DFT results

Task: estimate the DFT-PBE result for Ga [No. 63].
Answer: computed bandgap energy 0.00 eV
As measured, Ga (Cmce) has a band gap of 0 eV (a metal, no gap).

Q: What does DFT-r2SCAN give for ordered Hf₀.₅Zr₀.₅O₂ [No. 12]?
A: The volume per atom is 14.2 Å^3/atom.